First-principles data

diffusion of the pair of substitutional S and a vacancy on Ni sites along the Σ3 (111)[1-10] symmetric tilt grain boundary in CsCl-type NiAl
functional: DFT-r2SCAN
remark: not checked against measurements
defect segregation energy with respect to bulk NiAl (negative = bound): -1.78 eV